Ba3PoSe2 (space group P-3m1) / r2SCAN+rVV10 shifted to the HSE06 gap / refractive index at 589 nm (across c): 2.52 / refractive index at 589 nm (along c): 2.50